## Ba2CaCuCr2F14 [C2/c]
r²SCAN+U results
a-axis hole mass mh,a: 44 m_0
hole mass along the b-axis: 46 m_0

## CaAl₂As₂O₇ [R32, No. 155]
DFT (r2SCAN) results
effective hole mass parallel to the ab plane: 23 m_0
hole effective mass along the c axis: 4.0 m_0

## Ba₃MgNp₂O₉ [P3̄m1, No. 164]
DFT (r2SCAN) results
effective hole mass parallel to the ab plane: 4.1 m_0
hole effective mass along the c axis: 4.6 m_0

## chromium phosphorus tetrasulfide (CrPS₄) [C2/m, No. 12]
r²SCAN+rVV10 results
hole mass along the b-axis: 0.92 m_0
a-axis hole mass mh,a: 1.5 m_0

## α-cupric arsenate [P2₁/c, No. 14]
DFT (r2SCAN) results
m* of holes at 10° from the c-axis: 3.4 m_0
hole effective mass at 10 degrees from the direction perpendicular to the bc plane: 7.3 m_0

## SrAg₂GeS₄ [I222, No. 23]
DFT (r2SCAN) results
a-axis hole mass mh,a: 0.35 m_0
hole mass along the b-axis: 0.40 m_0
hole effective mass along the c axis: 0.88 m_0

## K₂CrWN₄ [P1, No. 1]
DFT (r2SCAN) results
hole mass mh at 13° off the b-axis: 0.64 m_0
hole effective mass along a direction 22° from [101]: 2.0 m_0
hole effective mass along a direction 7° from [101̄]: 2.1 m_0

## Na₃Sr₂PaSe₆ [C2/m, No. 12]
r²SCAN+rVV10 results
hole effective mass at 9 degrees from the direction perpendicular to the bc plane: 1.3 m_0
hole mass along the b-axis: 1.6 m_0
m* of holes at 9° from the c-axis: 2.2 m_0

## Cu₂CdGeSe₂S₂ [Fmm2, No. 42]
DFT (r2SCAN) results
a-axis hole mass mh,a: 0.63 m_0
hole effective mass along the c axis: 0.97 m_0
hole mass along the b-axis: 1.6 m_0

## Li₂ZnW₂O₈ [P1̄, No. 2]
DFT (r2SCAN) results
hole effective mass along a direction 7° from [111]: 0.52 m_0
mh at 13° to [100]: 1.6 m_0
hole effective mass along a direction 17° from [011̄]: 42 m_0

## LaBiSnO₆ [P3̄1c, No. 163]
DFT (r2SCAN) results
effective hole mass parallel to the ab plane: 4.2 m_0
hole effective mass along the c axis: 3.3 m_0

## Ag2HgSiSeS3 [Cm]
DFT (r2SCAN) results
hole mass along the b-axis: 0.55 m_0
mh at 5° to [100]: 1.1 m_0
effective hole mass along a direction tilted 5° from the normal to the a–b plane: 7.2 m_0

## C₆H₁₈Cl₄N₂Pd [P1̄, No. 2]
r²SCAN+rVV10 results
hole effective mass along a direction 3° from [11̄0]: 0.84 m_0
hole effective mass along a direction 5° from [110]: 3.1 m_0

## Cm6WO12 [R-3]
DFT (r2SCAN) results
effective hole mass parallel to the ab plane: 10 m_0
hole effective mass along the c axis: 6.8 m_0

## PbLuAuS₃ [Cmcm, No. 63]
DFT (r2SCAN) results
hole mass along the b-axis: 0.35 m_0
a-axis hole mass mh,a: 0.39 m_0
hole effective mass along the c axis: 2.4 m_0

## Cs₂TlGa₃F₁₂ [R3̄m, No. 166]
DFT (r2SCAN) results
effective hole mass parallel to the ab plane: 7.8 m_0
hole effective mass along the c axis: 49 m_0

## Cr₂(PO₄)Br [P2₁/c, No. 14]
r²SCAN+U results
hole mass along the b-axis: 31 m_0

## CsMnSe₂ [C2/c, No. 15]
r²SCAN+rVV10 results
m* of holes at 2° from the c-axis: 0.87 m_0
hole mass along the b-axis: 4.1 m_0
hole effective mass at 2 degrees from the direction perpendicular to the bc plane: 4.4 m_0

## ordered YSe₁.₇₅S₀.₂₅ [P1, No. 1]
DFT (r2SCAN) results
hole mass along the b-axis: 0.074 m_0
a-axis hole mass mh,a: 0.18 m_0
hole effective mass along the c axis: 4.4 m_0

## Li₄CoIrO₆ [C2, No. 5]
r²SCAN+U results
hole effective mass along a direction 2° from [101]: 2.6 m_0
hole mass along the b-axis: 12 m_0
hole effective mass along a direction 2° from [101̄]: 37 m_0

## HgFe2S2 [I4/mmm]
r²SCAN+rVV10 results
effective hole mass parallel to the ab plane: 0.64 m_0
hole effective mass along the c axis: 1.6 m_0

## Cs₂P₂S₆ [Immm, No. 71]
r²SCAN+rVV10 results
a-axis hole mass mh,a: 0.84 m_0
hole effective mass along the c axis: 1.9 m_0
hole mass along the b-axis: 9.1 m_0

## C₁₀H₁₁Cl₅N₂Re [P2₁/m, No. 11]
r²SCAN+rVV10 results
hole mass along the b-axis: 6.1 m_0

## CsHoZnSe₃ [Cmcm, No. 63]
r²SCAN+rVV10 results
a-axis hole mass mh,a: 0.26 m_0
hole effective mass along the c axis: 2.0 m_0
hole mass along the b-axis: 4.5 m_0